Calculated properties

| crystal | space group | case | functional | remark | formation energy [eV] |
|---|---|---|---|---|---|
| Sr₃Ru₄Sn₄ | I4̄2m, No. 121 | neutral Sr interstitial, pure-element reservoirs, 33-atom supercell | optB88-vdW | doubtful: it includes the strain energy of another functional's geometry | 2.42 |
| La₃Pt₇Ag₂ | C2/m, No. 12 | neutral La vacancy defect (20-fold site), pure-element reservoirs, 36-atom supercell | HSE06 hybrid DFT | doubtful: it includes the strain energy of another functional's geometry | 2.64 |
| Sc₂HfB₆ | P6/mmm, No. 191 | neutral Sc vacancy defect, pure-element reservoirs, 27-atom supercell | mBEEF | doubtful: it includes the strain energy of another functional's geometry | 5.07 |
| Au₄GaSnSb₂ | I4/mmm, No. 139 | neutral antisite Sb on the Au sublattice (next to 1 Ga, 4 Sb and 1 Sn), pure-element reservoirs, 32-atom supercell | r²SCAN+D3(BJ)+SOC | doubtful: it includes the strain energy of another functional's geometry | 0.03 |
| MgAl₂GeN₄ | Pm, No. 6 | neutral Ge interstitial, pure-element reservoirs, 32-atom supercell | r²SCAN+D3(BJ)-ATM | - | 8.58 |
| YRh₃P | I4mm, No. 107 | neutral Rh vacancy defect (12-fold site), pure-element reservoirs, 25-atom supercell | GGA-PBEsol | - | 1.99 |
| Ti₃Cu | Pm3̄n, No. 223 | neutral Ti vacancy defect, supercell size: 32 atoms, chemical potential limit: Ti-rich | PET-OMAD-S (machine-learned potential) | - | 1.87 |
| Ba₂MgGa₄Al₃ | P4̄m2, No. 115 | neutral antisite Mg on the Ba sublattice, pure-element reservoirs, 30-atom supercell | r²SCAN+SOC | doubtful: it includes the strain energy of another functional's geometry | 2.66 |
| Ta₂NbN₃ | P6₃/mmc, No. 194 | neutral O in an interstitial position, pure-element reservoirs, 48-atom supercell | SOGGA | doubtful: it includes the strain energy of another functional's geometry | 1.92 |
| Ag3AsSe4 | P-43m | neutral Ag-on-Se antisite, 32-atom cell, from the pure elements | GGA-PBEsol | - | 1.02 |
| GaAl₃Sb₄ | P3m1, No. 156 | neutral Sb vacancy defect (site 1 of 4), pure-element reservoirs, 32-atom supercell | DFT-LDA | doubtful: it includes the strain energy of another functional's geometry | 3.47 |
| NbWRuCo₅ | Pmm2, No. 25 | neutral W vacancy defect, pure-element reservoirs, 32-atom supercell | HSE06 hybrid DFT | doubtful: it includes the strain energy of another functional's geometry | 3.95 |
| Mg₆GaSn | P4/mmm, No. 123 | neutral Mg vacancy defect (next to 4 Ga and 8 Mg), pure-element reservoirs, 32-atom supercell | vdW-DF3-opt1 | - | 0.53 |
| In₄Ga₃P₆As | Imm2, No. 44 | neutral P vacancy defect (site 3 of 6), pure-element reservoirs, 28-atom supercell | GGA-PBEsol | - | 2.25 |
| Ti3N | R-3c | neutral Ti interstitial, 32-atom cell, Ti-rich | r2SCAN meta-GGA | - | 4.24 |
| RbKAlF₅ | Pmmm, No. 47 | neutral Rb interstitial, pure-element reservoirs, 32-atom supercell | r2SCAN meta-GGA | - | 1.34 |
| Rb₃OI | P6₃/mmc, No. 194 | neutral Rb vacancy defect, pure-element reservoirs, 30-atom supercell | MACE-MPA-0 (machine-learned potential) | - | 1.14 |
| CsRb₃K₂Bi₂ | P3m1, No. 156 | neutral antisite K on the Rb sublattice (next to 4 Bi, 1 Cs, 3 K and 3 Rb), pure-element reservoirs, 32-atom supercell | mBEEF | doubtful: it includes the strain energy of another functional's geometry | -0.02 |
| Mg₂NbIr | F4̄3m, No. 216 | neutral Ir vacancy defect, pure-element reservoirs, 64-atom supercell | optB88-vdW | doubtful: it includes the strain energy of another functional's geometry | 5.25 |
| Ru₃IrCu₂Al₆ | P4mm, No. 99 | neutral antisite Cu on the Ir sublattice, pure-element reservoirs, 48-atom supercell | vdW-DF2 | doubtful: it includes the strain energy of another functional's geometry | 1.39 |
| TaPt₃Se₆Te₂ | P3m1, No. 156 | neutral antisite Te on the Pt sublattice (site 3 of 3), pure-element reservoirs, 36-atom supercell | PET-OMat-S (machine-learned potential) | doubtful: it includes the strain energy of another functional's geometry | 1.81 |
| ScPd₅S | P4/mmm, No. 123 | neutral Pd vacancy defect (11-fold site), pure-element reservoirs, 28-atom supercell | r²SCAN+rVV10+SOC | - | 1.12 |
| LaFe | P6₃/mmc, No. 194 | neutral Fe vacancy defect (site 2 of 2), supercell size: 32 atoms, chemical potential limit: Fe-rich | GGA-PBEsol | - | 1.22 |
| In₆P₃AsSb₂ | Pm, No. 6 | neutral P vacancy defect (site 3 of 3), pure-element reservoirs, 24-atom supercell | GGA-PBEsol | - | 1.94 |